Calculated properties

## reaction Ti(N(CH3)2)3Cp(g) + 1/2 Si2H6(g) → TiSi(s) + 3 CH3NCH2(g) + 5/2 C2H4(g) + 1/2 H2(g)
r2SCAN+rVV10//rev-vdW-DF2 results
remark: this method missed its lab check, putting depositions too far uphill
E_elec(products) − E_elec(reactants): 4.45 eV
ΔG at 200 °C with each gas at 1 bar: 0.86 eV
ΔG at 300 °C with each gas at 1 bar: 0.17 eV
ΔG at 400 °C with each gas at 1 bar: -0.52 eV

## P on Si's site near the interface of Si2N2O on Si(001), 3.5 Å into the Si from interface 1
TASK results
remark: one site in one model; one charge is only metastable; includes a wider rearrangement of the stack; an unsure charge correction; the same calculation in HSE06 missed its lab check
(+1/0) charge transition level above the Si VBM: 1.19 eV